When a random alloy of LaV0.75Co0.25O3 (P21/c) is calculated with r2SCAN+U, the mean magnitude of m<sub>s</sub>(Co) inside atomic spheres is 2.56 μ_B and the mean magnitude of m<sub>s</sub>(V) inside atomic spheres is 1.24 μ_B.
We ran r2SCAN+rVV10 on the random-alloy phase of La<sub>2</sub>Sb<sub>0.75</sub>Bi<sub>0.25</sub> (I4/mmm) and found that its mean magnitude of m<sub>s</sub>(La) inside atomic spheres is 0.18 μ_B.